Crystal; Symmetry; System; Method; Remark; Lowest zone-centre optic mode frequency (negative when imaginary) [cm⁻¹]
Os₂Ca₂Ge₂C; C2/m, monoclinic; sheared by +3.6% between the [010] and [001] axes; GGA-PBEsol; -; 103.6
InAlS2; C2/c; on the lattice of InAlSe2; r²SCAN; -; 25.85
Al₂ZrSr₂BaO₉; P-3m1, trigonal; biaxially strained by +0.5% in the (0001) plane; PET-OMat-S (machine-learned potential); -; 92.23
Pt₂Ta; Immm, orthorhombic; -; rev-vdW-DF2; -; 108.8
Sn₄Se₅; I4/m, tetragonal; same cell size and shape as Sn₄S₅; MACE-MPA-0 (machine-learned potential); -; 35.49
Fe₂LiSi; Fm-3m, cubic; -; HISS; doubtful: the run may have ended in a false, metastable or unconverged electronic or spin state; 34.30
Ni4Zn3Al; I4/mmm; at 7.5 GPa; HSE; -; 171.1
NiPd₂Sc₃; P4/mmm, tetragonal; -3% axial strain in the [110] direction; HSE; -; 72.62